Simulation summary

crystal & symmetry & case & theory & remark & result \\
\hline
non-crystalline In–Ga–Zn oxide with [In]:[Ga]:[Zn] = 5:1:6 & - & O atom (bonded to 1 In and 2 Zn; 3.20 Å from the defect) at an O vacancy with one H 3.7 Å away (charge -1; as H on metal; the missing O was bonded to 2 In and 2 Zn; the metals nearest to the vacant site are Zn at 1.8 Å, In at 2.0 Å, Zn at 2.3 Å, In at 2.7 Å and In at 3.4 Å) & LAK on r2SCAN geometries & such values missed their lab check; a learned potential made the glass; it may ionize in a larger cell; metals trap two of the electrons, and in HSE06 such forms are almost never as stable as charge +1 & ¹⁷O NMR quadrupolar coupling parameter C_Q -3.67 MHz \\
monoclinic ZrO₂, space group P21/c & - & epitaxially strained to the (011) plane of the polar phase at -3% biaxial strain, in its own lowest-energy orientation & GGA-PBEsol & not checked against measurements & relative energy with respect to the ferroelectric Pca2_1 film -94.4 meV per formula unit \\
a 4-atom Re cluster on α-cristobalite SiO2(101) with 2.4 OSiMe3 and 2.4 OH per nm² & - & lowest form found, unreacted with the surface & GGA-PBEsol & the same calculation in r2SCAN+rVV10 missed its lab check; an atom lies within the surface; may include a change of the surface itself; a lower flat form between the capping groups may have been missed; rests on an intact structure that is metastable against reacting with the surface; a cluster changed between flat and heaped in this method; the flat form may be barely stable, or a saddle; the flat form isn't level & binding energy per atom relative to isolated adatoms (positive = bound) 4.19 eV \\
bare molybdenum (110) substrate & - & band of the symmetric Mo-C stretch of C bonded to three Mo, O and W (mixed with the symmetric Mo-O stretch of O bonded to C and three Mo; the lower in wavenumber of 2 such; one mode per cell) at the reacting site after the step W(CO)6 → W(CO)5* + CO*, 1.1 nm² surface cell & rev-vdW-DF2 & such values missed their lab check in r2SCAN+rVV10; the product may have lower forms & band position (harmonic approximation) 297 cm-1 \\
anatase TiO₂:In,F (1 In replacing Ti, 1 F replacing O, 16-formula-unit cell) & - & minimum-energy arrangement among those tried, cell and ions relaxed to zero stress, Pmm2, a ≤ b along the undistorted anatase axes & DFT-LDA & not checked against measurements & length of lattice vector a 3.753 angstrom; lattice parameter b 3.753 angstrom; unit-cell dimension c 9.633 angstrom; formula unit volume V_fu 33.91 Å3 \\
AlF3 & - & recoiling Al atom, α-AlF3 structure, bonded to 6 F, 176-atom cell at 0 K, kicked about 3° off [10-10], 40° from pointing at a bonded neighbour, on a line that passes 1.1 Å from the F atom 1.4 Å ahead & r2SCAN molecular dynamics & - & highest kinetic energy reached by any atom except the primary knock-on atom after a recoil of 88.7 eV 22.0 eV \\
tetragonal hafnium silicate & I4₁/amd, tetragonal & La–La complex (La_Hf–La_Hf), charge 0, spin 1, about C1 symmetry, nucleus: La with 8 O at 2.27 to 2.52 Å, part of the defect, 6.05 Å from the atom with the most spin & HSE & the defect's images may have set the spin's place; the isotropic part lacks core polarization & ¹³⁹La A-tensor principal component (smallest in magnitude) 34.9 MHz; intermediate-magnitude principal value of the ¹³⁹La hyperfine tensor -51.7 MHz; principal ¹³⁹La hyperfine coupling of largest magnitude -55.2 MHz \\
gas-phase oxidative addition of HF to Rh(CH₂CHCH₂)(CO) to form RhH(CH₂CHCH₂)F(CO) & - & - & ωB97X-D3(BJ) & - & Δ_rS(298 K, 1 bar) -138.0 J/(mol K); ZPE correction to ΔH_rxn 4.1 kJ/mol \\